{"formula": "Fe2PdNiB2", "sg": "Fmm2, #42", "xc": "PET-OMat-S (machine-learned potential)", "lowest zone-center optical phonon frequency (negative if imaginary) [1/cm]": -167.1}
{"formula": "Sr3ZrTi2O9", "sg": "P-3m1, #164", "xc": "optB88-vdW", "m_e* [m_0]": 0.62}
{"formula": "Rh2O3", "sg": "R-3c, #167", "case": "+3% biaxial strain in the (0001) plane", "xc": "PBEsol", "lowest zone-center optical phonon frequency (negative if imaginary) [1/cm]": 195.2}
{"formula": "Cd2SSe", "sg": "Cm, #8", "case": "+1.5% shear strain between [100] and [010]", "xc": "HSE06@PBE", "computed direct band gap [eV]": 1.590}